Computed values

crystal	space group	method	formation energy [eV per atom]
BiRhRuO₆	P312	r²SCAN+rVV10	-1.1
ordered Sn₀.₅Ge₀.₂₅Si₀.₂₅	I4̄2d	r²SCAN	0.1
SmCuHg	P63/mmc	r²SCAN	-0.4
PoTeSe	Pmn21	rev-vdW-DF2	0.0
Pt3Zn5Sn2	R-3m	r²SCAN	-0.4
L12 Co₃Pd	-	r²SCAN	0.0
BiGaTiS5	P21/m	r²SCAN+rVV10	-0.9
ScGe3N5	P21/m	r²SCAN	-0.4
FeCrTe₅	Pnnm	r²SCAN+rVV10	-0.2
TaRhZn	P4/mmm	r²SCAN	-0.5
MgWN2	P63/mmc	r²SCAN	-1.1
Cu₅Cr₂TiO₈	C2/m	r²SCAN+U	-1.7